Task: estimate the r2SCAN+D3(BJ)-ATM result for Y3Sc2InN6 (Cmmm).
Answer: energy of formation -1.69 eV per atom